We ran LDA on MgBi2Te4 (space group R-3m, #166) (sheared by +3.6% between the [0001] and [1-100] axes) and found that its energy relative to the unstrained structure is 3.828 meV/atom and its stress in shear is 1.112 GPa.
We ran PBEsol on In6NP2As3 (space group P3m1) (-2% biaxial strain in the (0001) plane) and found that its energy relative to the unstrained structure is 7.869 meV/atom and its mean in-plane stress σ∥ (positive = tensile) is -2.599 GPa.
We ran GFN1-xTB (tight binding) on Ga3AlPAs3 (space group Amm2, #38) (biaxial ε∥ = +1.5%, (001) plane) and found that its energy relative to the unstrained structure is 2.574 meV/atom and its mean in-plane stress σ∥ (positive = tensile) is 1.182 GPa.
We ran PBEsol on Pb3SnSeTe3 (space group P4/mmm) (+1% biaxial strain in the (001) plane) and found that its energy relative to the unstrained structure is 2.634 meV/atom and its mean in-plane stress σ∥ (positive = tensile) is 1.296 GPa.